amorphous mixed oxide of indium, gallium and zinc in the atomic proportions 2:1:2, Zn atom (bonded to 4 O at 1.91 to 1.99 Å), defect-free, quenched sample 2 by r2SCAN (remark: such values missed their lab check; a learned potential made the glass) -> ⁶⁷Zn C_Q -16.4 MHz, quadrupolar asymmetry parameter ηQ 0.19
clean β-Si3N4(0001) surface, Cl atom (bonded to Si of the surface) of the adsorbed product of the step HfCl4 → HfCl3* + Cl*, coverage 0.67 per nm² by r2SCAN on r2SCAN+rVV10 geometries (remark: the surface is metastable, as it has a lower form; the product may have lower forms) -> Bader atomic charge q(Cl) in the electronic ground state -0.77 e, Bader charge on core-ionised Cl, counting the hole's positive charge 0.01 e, core-hole-induced increase in the adsorbate's Bader electron count (overestimates CT) 0.18
polar orthorhombic (Pca21) ZrO2 with La on 6.25% of the cation sites and Nb on 6.25% of the cation sites, stress-free, one quasi-random Zr28La2Nb2O64 cell, uniform polarization reversal with oxygen crossing the cation planes, through Pbcm by PBEsol (remark: not checked against measurements) -> polarization reversal barrier 119.3 meV per formula unit, ΔE(reversed − initial), same dopant site occupancy 1.4 meV per formula unit, Ps = ΔP/2 along the c axis 67.3 μC/cm²
adsorbed CO2 on alpha-quartz SiO2(0001), 9.7 geminal SiOH/nm², coverage 0.70 per nm², intact by HSE06-D3//r2SCAN+rVV10 (remark: the same calculation in r2SCAN+rVV10 missed its lab check) -> adsorption energy, negative when adsorption is favourable -0.20 eV
amorphous mixed oxide of indium, gallium and zinc in the atomic proportions 2:1:1, In atom (bonded to 5 O; 3.79 Å from the defect) at an O vacancy holding one H (charge +1; as H on metal; the missing O was bonded to 2 Ga and 1 Zn; nearest metals Ga at 1.8 Å, Zn at 1.9 Å, Ga at 2.6 Å, Ga at 2.7 Å and Ga at 3.7 Å) by LAK on r2SCAN geometries (remark: such values missed their lab check, which had only other elements; a learned potential made the glass) -> QCC C_Q for In-115 -357 MHz
alpha-Al2O3, V_O-C_Al pair, charge +1, atom: C with 2 O at 1.34 to 1.35 Å, part of the defect by r2SCAN -> ground-state q_Bader(C) 1.12 e
decomposition of adsorbed Al(CH3CH(CH2)CH3)3I to adsorbed Al(CH3CH(CH2)CH3)3 and adsorbed I on Al3Sc(111) terminated by both Al and Sc by harmonic transition-state theory on optB88-vdW//rev-vdW-DF2 (remark: the same calculation in rev-vdW-DF2 missed its lab check on barriers) -> log10 of the site-normalized backward rate constant in s⁻¹ at unit coverages, 300 °C 7.9
one Mn atom on free-standing pristine graphene, at 4% biaxial tension, where it lands by r2SCAN+rVV10 (remark: this method missed its lab check) -> absolute out-of-plane displacement from the sheet mid-plane 2.02 Å
non-crystalline In-Zn oxide of metal composition In:Zn = 1:3, O atom (bonded to 2 In and 2 Zn; 3.80 Å from the defect) at an O vacancy holding one H (charge +1; as H on metal; the missing O was bonded to 2 In and 2 Zn; nearest metals Zn at 1.8 Å, Zn at 2.3 Å, In at 2.5 Å, In at 2.6 Å and Zn at 2.8 Å) by r2SCAN (remark: not checked against measurements; a learned potential made the glass; without the cell's charged background, about 0.2 eV higher per unit of positive charge; with the core hole its sign may differ) -> initial-state ΔBE(O 1s) vs. the O mean in the defect-free film -0.10 eV, O 1s binding energy shift in the initial-state approximation, relative to the same atom without the defect -0.01 eV
gaseous Mo(NH2)3, name: triamidomolybdenum by binary-encounter-Bethe (BEB) theory on Hartree-Fock orbitals with an ωB97M-V threshold (remark: not checked against measurements; Hartree-Fock's electronic state may differ from DFT's) -> total electron-impact ionization cross section at 10 eV 0.216 Å², total electron-impact ionization cross section at 12 eV 1.01 Å², total electron-impact ionization cross section at 15 eV 2.49 Å², total electron-impact ionization cross section at 20 eV 5.26 Å², total electron-impact ionization cross section at 30 eV 9.05 Å², total electron-impact ionization cross section at 50 eV 12.2 Å²
adsorbate-free Cu (111) facet, C atom (in C4H13AlN; bonded to 3 H and C) of reacted AlH3(NEtMe2) (split into C4H13AlN (on Cu) and H (on Cu)), coverage 1.14 per nm² by r2SCAN ΔSCF on r2SCAN+rVV10 geometries (remark: not checked against measurements; other products may be lower; the hole is probably overscreened in this small cell) -> core-level C 1s binding-energy shift (relative to C bonded to 3 H and C in gaseous AlH3(NEtMe2), after adding the adsorbate-free surface's work function) -0.68 eV, final-state (screening) part of the C 1s shift (relative to C bonded to 3 H and C in gaseous AlH3(NEtMe2), after adding the adsorbate-free surface's work function) -1.81 eV
wurtzite CdS, Ta_Cd defect by r2SCAN+rVV10 -> Q_Bader(Ta), q = +3 2.17 e, Q_Bader(Ta), q = +2 1.96 e, Q_Bader(Ta), q = +1 1.70 e
indium gallium zinc oxide (InGaZnO4) [#10], Zn_Ga-Hf_In pair, with its cations ordered, in its lowest form at each charge by DD-r2SCAN (remark: not checked against measurements) -> relaxation volume ΔV_rel of the 0 charge state 1.8 Å³, slope of the defect formation energy versus biaxial strain in the (001) plane (tensile positive) for charge state 0 -32 meV/%, strain derivative of the defect formation energy under uniaxial tension along [100], charge state 0 -11 meV/%
aqueous complexation reaction [Zn(H2O)6]2+ + C3H4N2 = [Zn(C3H4N2)(H2O)5]2+ + H2O, ligand, in any protonation state: imidazole by PBE0-D3(BJ)/SMD//B3LYP-D4 with 12 explicit outer waters (remark: the same calculation in ωB97M-V/SMD missed its lab check; the method's mean absolute error on like measurements is 2.2 log units) -> log₁₀ K_bind (25 °C) 3.7
non-crystalline In-Ga oxide of metal composition In:Ga = 2:1, O atom (bonded to 2 In and 2 Ga at 2.03 to 2.21 Å), defect-free, quenched sample 2 by LAK on r2SCAN geometries (remark: such values missed their lab check; a learned potential made the glass; the sign means little, as η is near 1) -> ¹⁷O C_Q -2.80 MHz
reaction O2* → 2 O* on Ru(0001) precovered with 2.0 tmm per nm², 1.02 nm² cell, tmm: trimethylenemethane by harmonic transition-state theory on optB88-vdW//rev-vdW-DF2 (remark: the same calculation in rev-vdW-DF2 missed its lab check on clean surfaces' barriers; no saddle, as the path falls straight to the products) -> log10 of the site-normalized backward rate constant in s⁻¹ at unit coverages, 300 °C -17.0
gas-phase reaction GaCl2(NEtMe) → GaCl2 + NEtMe by PBE0-D3(BJ) (remark: not checked against measurements) -> BDE at 298 K 292.3 kJ/mol, reaction entropy at 298 K and 1 bar 186 J/(mol K)
Si-terminated CoSi2(111) slab with H substituted at one Si site 6.1 Å below the surface, H sits at the side of the vacancy, whose formation is included by r2SCAN+rVV10 on rescaled rev-vdW-DF2 geometries (remark: the same calculation in rev-vdW-DF2 missed its lab check on pure metals; the thin clean slab is slightly more stable with its upper planes slid) -> substitution energy (H taken from gaseous ½ H2, Si returned to solid Si) 2.33 eV
aqueous 1:1 reaction of [Ce(H2O)8]³⁺ with the C6H4O2²⁻ anion yielding [Ce(C6H4O2)(H2O)7]⁺ plus H2O, ligand, in any protonation state: catecholate by r2SCAN-D4/SMD//B3LYP-D4 with no outer waters (remark: the same calculation in ωB97M-V/SMD missed its lab check; the method's mean absolute error on like measurements is 8.8 log units; Ce's f orbital was held fixed, which can move it by several kJ/mol) -> log₁₀ K_bind (25 °C) 25.1
monoclinic HfO2, V_O-Nb_Hf pair, on the O site with 3 Hf neighbours at a mean 2.08 Å, net spin 1 μB at charge +2 and 0 μB at charge +1 by HISS (remark: a lower electronic state was found; from an extrapolated curve; such barriers missed their lab check, and real ones can be far lower) -> electron capture barrier Eb (classical, CCD, initial charge state q = +2) 0.33 eV
the reaction Al(CH3)2* + RhCl(CO)2* → Al(CH3)2Cl* + Rh(CO)2* on Rh(211) by harmonic transition-state theory on rev-vdW-DF2 (remark: this method missed its lab check on barriers; the barrier may be far too high, as the path may not begin at the reactant's lowest pose; only an estimate, as no saddle converged; further bonds break past the saddle) -> log10(kf/s⁻¹) at 200 °C, per site at unit coverages -2.4, log10(kf/s⁻¹) at 300 °C, per site at unit coverages 0.4, log10(kf/s⁻¹) at 400 °C, per site at unit coverages 2.4, log10 of the site-normalized backward rate constant in s⁻¹ at unit coverages, 300 °C 0.1
aqueous-phase NH3OH⁺, singlet, protonated at O on N and amine N; ligand, in any protonation state: hydroxylamine by B3LYP-D4/C-PCM with no outer waters -> O–H distance for the bond involving the most positive hydrogen atom 0.978 Å, ZPE 142.6 kJ/mol
gas-phase reaction [BMe3]2 → 2 BMe3 by r2SCAN-D4//PBE0-D3(BJ) (remark: not checked against measurements; the dimer is a loose pair) -> ΔH_diss at 298 K 6.7 kJ/mol
gaseous Sc(nPr)Cl2 by PBE0-D3(BJ) -> Sc-C internuclear separation (center-ligand) 2.124 Å, Sc-Cl internuclear separation (center-ligand) 2.308 Å, IAO atomic charge at the Sc center 1.27 e, Bader charge of the central Sc atom 1.92 e